Calculated properties

DFT (PBE) gives a neutral vacancy on the B sublattice (V<sub>B</sub>) (site 1 of 2) in MgScB<sub>4</sub> [Pmmm] (24-atom cell, from the pure elements) (remark: doubtful: it includes the strain energy of another functional's geometry) an energy of formation of 3.2 eV. DFT (PBEsol) gives a neutral Si-on-C antisite (site 6 of 6) in PbSiC2 [P3m1] (36-atom cell, from the pure elements) an energy of formation of 1.0 eV. DFT (r2SCAN) gives a neutral vacancy on the In sublattice (V<sub>In</sub>) (site 2 of 2) in defect chalcopyrite ZnIn<sub>2</sub>Se<sub>4</sub> (under -1% of biaxial strain in the (001) plane, 35-atom cell, from the pure elements) (remark: doubtful: it includes the strain energy of another functional's geometry) an energy of formation of 3.9 eV. DFT (PBEsol) gives a neutral Zr antisite on the Ti site (Zr<sub>Ti</sub>) in ordered Zr<sub>0.5</sub>Ti<sub>0.5</sub>N [P4/mmm] (32-atom cell, from the pure elements) an energy of formation of -0.3 eV. SevenNet-0 (machine-learned potential) gives a neutral Hf-on-W antisite in HfWN [P31m] (27-atom cell, from the pure elements) an energy of formation of -1.1 eV. DFT (r2SCAN) gives neutral H in an interstitial position (H<sub>i</sub>) in Pt<sub>3</sub>NiGeSi<sub>3</sub> [Pm] (32-atom cell, from the pure elements) (remark: doubtful: it includes the strain energy of another functional's geometry) an energy of formation of 1.1 eV. DFT (PBE) gives a neutral Al-on-As antisite in Al2AsP [P-4m2] (32-atom cell, from the pure elements) an energy of formation of 3.8 eV. DFT (PBE) predicts that a neutral Ge antisite on the Sb site (Ge<sub>Sb</sub>) in ScGe<sub>2</sub>SbTe<sub>5</sub> [P3m1] (36-atom cell, from the pure elements) (remark: doubtful: it includes the strain energy of another functional's geometry) has an energy of formation of -0.1 eV. DFT (PBE) gives a neutral vacancy on the O sublattice (V<sub>O</sub>) in PbSb2O6-type SrSb<sub>2</sub>O<sub>6</sub> [P-31m] (27-atom cell, from the pure elements) (remark: doubtful: it includes the strain energy of another functional's geometry) an energy of formation of 3.5 eV. PET-OMat-S+D3(BJ) (machine-learned potential) predicts that a neutral vacancy on the N sublattice (V<sub>N</sub>) (site 2 of 3) in Sc<sub>6</sub>In<sub>2</sub>GaN<sub>9</sub> [P-31m] (36-atom cell, from the pure elements) has an energy of formation of 4.2 eV. PET-OMat-S (machine-learned potential) gives a neutral vacancy on the Bi sublattice (V<sub>Bi</sub>) in Bi<sub>2</sub>O<sub>2</sub>Se [I4/mmm] (25-atom cell, from the pure elements) an energy of formation of 3.9 eV. PET-OMat-S (machine-learned potential) gives a neutral Si antisite on the Ta site (Si<sub>Ta</sub>) in TaSiC<sub>2</sub> [P6<sub>3</sub>mc] (32-atom cell, from the pure elements) an energy of formation of 0.0 eV. DFT (PBEsol) predicts that a neutral vacancy on the Ta sublattice (V<sub>Ta</sub>) in HfTaNbC<sub>3</sub> [Imm2] (30-atom cell, from the pure elements) has an energy of formation of 6.0 eV. DFT (PBEsol) predicts that a neutral vacancy on the Hf sublattice (V<sub>Hf</sub>) in BaHfAl<sub>4</sub> [R3m] (under +1% of biaxial strain in the (111) plane, 24-atom cell, from the pure elements) (remark: doubtful: it includes the strain energy of another functional's geometry) has an energy of formation of 0.0 eV. PET-OMat-S (machine-learned potential) gives a neutral vacancy on the N sublattice (V<sub>N</sub>) in ZrN [P6<sub>3</sub>/mmc] (36-atom cell, N-rich) an energy of formation of 3.4 eV. DFT (PBEsol) predicts that a neutral Ag-on-Se antisite (next to 3 Cr and 1 In) in AgInCr4Se8 [F-43m] (28-atom cell, from the pure elements) has an energy of formation of 2.6 eV. DFT (LDA) gives a neutral S vacancy (site 2 of 6) in Sb4S3Se3 [Pm] (40-atom cell, from the pure elements) (remark: doubtful) an energy of formation of 1.7 eV. DFT (PBEsol) gives a neutral Zn antisite on the Cd site (Zn<sub>Cd</sub>) (site 5 of 5) in Cd<sub>5</sub>ZnSSe<sub>5</sub> [Pm] (24-atom cell, from the pure elements) an energy of formation of -0.2 eV. DFT (PBEsol) predicts that a neutral vacancy on the Ti sublattice (V<sub>Ti</sub>) in C49-TiSi<sub>2</sub> (30-atom cell, Ti-rich) has an energy of formation of 3.0 eV. PBE+D3 gives a neutral In-on-P antisite (next to 3 Al and 1 In) in InAl2P3 [P3m1] (24-atom cell, from the pure elements) (remark: doubtful: it includes the strain energy of another functional's geometry) an energy of formation of 3.2 eV. DFT (PBE) predicts that neutral H in an interstitial position (H<sub>i</sub>) in WMoC [I-4m2] (30-atom cell, from the pure elements) has an energy of formation of 0.1 eV. MACE-MPA-0+D3(BJ) (machine-learned potential) predicts that a neutral vacancy on the O sublattice (V<sub>O</sub>) (site 4 of 8) in HfZrSi<sub>2</sub>O<sub>8</sub> [Pm] (24-atom cell, from the pure elements) has an energy of formation of 4.7 eV. PET-OMAD-S (machine-learned potential) gives a neutral vacancy on the N sublattice (V<sub>N</sub>) (next to 3 Hf and 3 Zr) in HfZr<sub>2</sub>N<sub>3</sub> [P-3m1] (24-atom cell, from the pure elements) an energy of formation of 3.4 eV. DFT (PBEsol) gives a neutral vacancy on the Pt sublattice (V<sub>Pt</sub>) in Pt<sub>2</sub>Sn<sub>3</sub> [P6<sub>3</sub>/mmc] (30-atom cell, Sn-rich) an energy of formation of 0.4 eV. revTPSS predicts that a neutral vacancy on the Bi sublattice (V<sub>Bi</sub>) in a sheet of BiScSeTe<sub>2</sub> (20-atom cell, from the pure elements) (remark: doubtful: it includes the strain energy of another functional's geometry) has an energy of formation of 1.6 eV. DFT (PBEsol) gives a neutral vacancy on the Sn sublattice (V<sub>Sn</sub>) in half-Heusler HfPdSn (24-atom cell, from the pure elements) (remark: doubtful: it includes the strain energy of another functional's geometry) an energy of formation of 4.2 eV. SevenNet-l3i5 (machine-learned potential) predicts that a neutral vacancy on the O sublattice (V<sub>O</sub>) (site 2 of 3) in BaSnP<sub>2</sub>O<sub>8</sub> [C2/m] (36-atom cell, from the pure elements) has an energy of formation of 4.2 eV. DFT (PBE) predicts that a neutral vacancy on the P sublattice (V<sub>P</sub>) (site 1 of 3) in ordered In<sub>0.4</sub>Al<sub>0.6</sub>P [Cm] (30-atom cell, from the pure elements) (remark: doubtful: it includes the strain energy of another functional's geometry) has an energy of formation of 3.6 eV. MACE-MPA-0 (machine-learned potential) gives a neutral vacancy on the Se sublattice (V<sub>Se</sub>) (next to 3 Pt) in TiPtSe<sub>4</sub> [P-3m1] (24-atom cell, from the pure elements) (remark: doubtful: it includes the strain energy of another functional's geometry) an energy of formation of 1.4 eV. DFT (r2SCAN) predicts that a neutral vacancy on the Sn sublattice (V<sub>Sn</sub>) (next to 3 Ge and 1 Si) in ordered Sn<sub>0.2</sub>Si<sub>0.1</sub>Ge<sub>0.7</sub> [Cm] (30-atom cell, from the pure elements) has an energy of formation of 2.9 eV. DFT (PBE) gives a neutral vacancy on the N sublattice (V<sub>N</sub>) (site 1 of 4) in ordered W<sub>0.5</sub>Mo<sub>0.5</sub>N [P3m1] (32-atom cell, from the pure elements) an energy of formation of 1.3 eV. DFT (LDA) predicts that a neutral vacancy on the S sublattice (V<sub>S</sub>) (next to 3 Mo) in TiMoS<sub>4</sub> [P-6m2] (24-atom cell, from the pure elements) (remark: doubtful: it includes the strain energy of another functional's geometry) has an energy of formation of 4.0 eV.